DFT results

Within r²SCAN, CsSr2AtO6 (R3) is found to have an ab-plane effective electron mass of 1.1 m₀ and a me*[001] of 1.2 m₀.

Within r²SCAN, hexagonal Ca3Ir(CN)3 (P6_3/m) is found to have an ab-plane effective electron mass of 0.56 m₀ and a me*[001] of 1.7 m₀.

(AsCl4)(AsF6) (P4/n) was studied in r2SCAN+rVV10, where its ab-plane effective electron mass equals 2.3 m₀ and its me*[001] equals 43 m₀.

orthorhombic AcMg2VN4 (Pmn2_1) was studied in r²SCAN, where its me*[001] equals 2.4 m₀, its me*[100] equals 2.6 m₀ and its me* along b equals 5.0 m₀.

monoclinic Li2BaGeSe3S (Cm) was studied in r2SCAN+rVV10, where its me* at 2° from a equals 0.36 m₀, its me* along b equals 0.45 m₀ and its me* at 2° from the ab-plane normal equals 0.46 m₀.

orthorhombic CaY2Se4 (Pnma) was studied in r2SCAN+rVV10, where its me* along b equals 0.26 m₀, its me*[100] equals 0.58 m₀ and its me*[001] equals 1.2 m₀.

orthorhombic Ba3P4 (Fdd2) was studied in r2SCAN+rVV10, where its me*[100] equals 0.59 m₀, its me* along b equals 0.86 m₀ and its me*[001] equals 1.2 m₀.

monoclinic Hg3GeTe2F6 (C2/m) was studied in r2SCAN+rVV10, where its me* along b equals 0.30 m₀, its effective mass mn* for electrons 6° away from the c axis equals 0.40 m₀ and its conduction-band effective mass 6° off the bc-plane normal equals 0.92 m₀.

Within r²SCAN, monoclinic ordered K0.5Li0.5VO3 (C2/c) is found to have an effective mass mn* for electrons 11° away from the c axis of 3.3 m₀, a me* along b of 12 m₀ and a conduction-band effective mass 11° off the bc-plane normal of 26 m₀.

rhombohedral Rb2LiAl3H12 (R-3m) was studied in r²SCAN, where its ab-plane effective electron mass equals 0.45 m₀ and its me*[001] equals 0.63 m₀.

tetragonal Fr2PbI2Cl2 (I4/mmm) was studied in r2SCAN+rVV10, where its ab-plane effective electron mass equals 0.29 m₀ and its me*[001] equals 2.5 m₀.

monoclinic LuICl2 (C2/m) was studied in r2SCAN+rVV10, where its me* (2° from [101]) equals 0.66 m₀, its me* along b equals 0.69 m₀ and its me* (3° from [10−1]) equals 2.1 m₀.